Calculated properties

| compound | case | theory | remark | smallest-magnitude principal value of the ¹³⁹La hyperfine tensor [MHz] | intermediate-magnitude principal value of the HFC tensor A(¹³⁹La) [MHz] | ¹³⁹La A-tensor principal component (largest in magnitude) [MHz] |
|---|---|---|---|---|---|---|
| hexagonal La$_{2}$O$_{3}$ | germanium-nitrogen pair (Ge$_\text{La}$–N$_\text{O}$), charge +1, spin 1/2, on the O site with 4 La at a mean 2.39 Å, about C1 symmetry, nucleus: La with 7 O at 2.40 to 2.75 Å, 4.98 Å from the atom with the most spin | HSE06 | this charge is never the stable one; the isotropic part lacks core polarization | 16.7 | 16.8 | 34.3 |